Simulation summary

With DFT (r2SCAN), we obtain for neutral B_i in fcc ruthenium metal (supercell size: 36 atoms, reference: pure elements) an E_f of -0.29 eV. With DFT-PBEsol, we obtain for neutral Zr_i in Hf3ZrO8 in P-4m2 (supercell size: 48 atoms, reference: pure elements) an E_f of 3.03 eV.